DFT results

rhombohedral O3RuTi (space group R-3) was studied in revTPSS (remark: doubtful: it includes the strain energy of another functional's geometry), where its energy relative to the R3c structure equals 122.1 meV/atom.

trigonal AlGa3In4N8 (space group P3m1) ((11-20) biaxial strain, ε = -0.5%) was studied in MACE-MPA-0 (machine-learned potential), where its energy relative to the unstrained cell equals 0.525 meV/atom and its mean in-plane stress, positive in tension equals -1.229 GPa.

monoclinic Mo2NbW (space group P2/m) ((001) biaxial strain, ε = +2%) was studied in DFT (LDA), where its volume equals 16.0 Å³/atom.

Within DFT (LDA), tetragonal O6PbSr2Ti (space group I4/m) is found to have a mean electron effective mass of 0.39 m_e.

Within DFT-PBE, rhombohedral AuCo3Si6 (space group R-3m) is found to have a formation energy of -0.38 eV/atom.

tetragonal AsIn3P2 (space group I-4m2) was studied in DFT-PBEsol, where its elastic constant C33 equals 88.61 GPa, its elastic constant C44 equals 40.35 GPa, its Poisson's ratio (Hill average) equals 0.292, its Vickers hardness (empirical estimate) equals 4.582 GPa, its longitudinal speed of sound in a polycrystal equals 4.515 km/s and its transverse speed of sound in a polycrystal equals 2.448 km/s.

AlTaO4 (space group P2/c) was studied in MACE-MPA-0 (machine-learned potential), where its formation energy equals -3.09 eV/atom.

rhombohedral FH6NaO6Se (space group R3) was studied in DFT-PBEsol, where its mean electron effective mass equals 0.85 m_e.

Within PET-OMat-S (machine-learned potential), orthorhombic Al3La2Sn (space group Pmm2) is found to have a volume of 26.1 Å³/atom.

Within DFT-r2SCAN, cubic Ca3Pb (space group Pm-3m) ((110) biaxial strain, ε = +2%) is found to have a density of 4.086 g/cm³, a mean distance to the nearest neighbour of 3.551 Å, a shortest distance from Ca to its first shell of neighbours of 3.551 Å, a longest distance from Ca to its first shell of neighbours of 3.640 Å and a strain normal to the (110) plane of -0.487 %.

Within DFT-PBEsol, tetragonal Al2Co (space group I4/mmm) is found to have a calculated band gap of 0.00 eV.

orthorhombic Al2GaP3 (space group Imm2) was studied in DFT-PBE, where its volume equals 21.0 Å³/atom.

cubic BaSrTi2O6 (BST50) (space group Fm-3m) (under uniaxial strain of +0.5% in the [110] direction) was studied in DFT-r2SCAN, where its density equals 5.567 g/cm³, its mean distance to the nearest neighbour equals 2.143 Å, its shortest distance from O to its first shell of neighbours equals 1.976 Å, its longest distance from O to its first shell of neighbours equals 1.983 Å and its mean transverse strain equals -0.113 %.

hexagonal BN2Ni (space group P-6m2) was studied in r2SCAN+rVV10, where its density of states within about 0.2 eV of the Fermi level equals 0.416 states/eV per atom.

orthorhombic BaCoOS (space group Cmcm) ((100) biaxial strain, ε = -2%) was studied in PET-OMat-S (machine-learned potential), where its volume equals 19.7 Å³/atom.

monoclinic S6Sn2Ti (space group C2/m) was studied in rev-vdW-DF2, where its density equals 4.028 g/cm³, its mean distance to the nearest neighbour equals 2.511 Å, its lattice constant a equals 13.11 Å, its lattice constant b equals 3.591 Å, its lattice constant c equals 8.638 Å and its β of the conventional cell equals 104.5 °.

SiGe2N4 (space group I-42d) (-0.5% biaxial strain in the (001) plane) was studied in HSE06@PBE, where its calculated band gap equals 4.19 eV.

Experiment gives unstrained SrTiO3 (cubic perovskite) a band gap of 3.25 eV (indirect). rhombohedral SrTiO3 (strontium titanate) (space group R3m) (using the BaTiO3 cell parameters) was studied in GW (G0W0 from PBE), where its calculated band gap equals 4.03 eV.

Within PBE+U, LiCrSnO4 (space group Imma) is found to have a formation energy of -2.28 eV/atom.

orthorhombic BrCsGeI2 (space group Pmmm) (under uniaxial strain of -2% in the [100] direction) was studied in DFT-PBEsol, where its mean electron effective mass equals 0.19 m_e.

hexagonal IrRu (space group P-6m2) ((10-10) biaxial strain, ε = +1%) was studied in SCAN, where its density of states within about 0.2 eV of the Fermi level equals 0.828 states/eV per atom and its mean Fermi velocity equals 5.832 10⁵ m/s.

Experiment gives GeSe (orthorhombic, Pnma) a band gap of 1.1 eV (indirect). Within PW91, rhombohedral germanium selenide is found to have a calculated band gap of 0.49 eV.

Within DFT (LDA), monoclinic AsGa4P2Sb (space group Cm) (remark: doubtful: the gap is so narrow that the bands may be inverted) is found to have a mean electron effective mass of 0.06 m_e.

orthorhombic AgCuO4 (space group Amm2) was studied in DFT-PBEsol, where its formation energy equals 0.17 eV/atom.